Crystal; System; Functional; Remark; Classical turning point at 1 eV [Å]; Classical turning point at 3 eV [Å]; Classical turning point at 10 eV [Å]; Classical turning point at 30 eV [Å]; Classical turning point at 100 eV [Å]
an isolated pair of neutral F and Pb atoms; lowest electronic state found, head-on collision, by centre-of-mass energy; scalar-relativistic ωB97M-V; "not checked against measurements; lacks spin-orbit coupling, which matters here"; 1.549; 1.499; 1.383; 1.215; 0.978